DFT results

Formula	Space group	System	Functional	Remark	Result
non-crystalline In-Ga oxide of metal composition In:Ga = 1:5	-	O atom (neighbours Ga at 1.81 Å (which has 4 O), Ga at 2.03 Å (6 O), In at 2.20 Å (5 O)), defect-free, quenched sample 1, 1 eV broadening, energy scale calibrated to ZnO's measured peak	LAK with a full core hole on r2SCAN geometries	such values missed their lab check; a learned potential made the glass	O K-edge absorption onset at a cross section of 0.25 Mb 531.83 eV; E_centroid (O K-edge XAS, 528–548 eV) 538.67 eV; 1st peak energy in O K-XANES (of 4 peaks) 535.0 eV; hν at the 2nd of 4 O K-edge absorption maxima 539.1 eV; photon energy at the 3rd of 4 O K-edge absorption maxima 543.3 eV; energy of the 4th of 4 peaks in the oxygen K-edge X-ray absorption spectrum 547.3 eV
bare α-Al2O3(1-102)	-	surface O atom (bonded to H and 3 Al; donating an H bond to S; 0.1 Å above the adsorbate-free surface's top heavy atom) beside reacted H2S (split into SH (on Al) and H (on O)), coverage 0.82 per nm²	HSE06 ΔSCF on r2SCAN+rVV10 geometries	its lab check passed, but had no case like this; other products may be lower	O 1s core ionization energy (relative to the vacuum level of the surface with no adsorbate, calibrated using one experimental peak) 537.41 eV; O 1s chemical shift referenced to the substrate's own O 1s line 1.50 eV
C	Fd-3m	Nb on C's site, charge -1, spin 1, about Td symmetry	r2SCAN on HSE06 geometries	-	total spin population on the C atoms 0.80 electrons; total spin population on the Nb atoms 1.20 electrons
C diffusion along the coincidence interface between Rh (111) and Ti (0001)	-	matched at 16:13 surface cells, rotated by 13.9°, Ti strained by 1.6% and 1.6%	r2SCAN	this method missed its lab check; an idealized interface; metastable, as the host can rebuild around the defect; the defect probably lies lower away from the interface	Arrhenius activation energy for diffusion along [-101], including any point-defect formation term 0.77 eV; Arrhenius activation energy for diffusion along [1-21], including any point-defect formation term 0.77 eV; activation energy in the easiest direction minus the bulk value -0.84 eV; Qgb,min − Q_bulk + E_seg -1.43 eV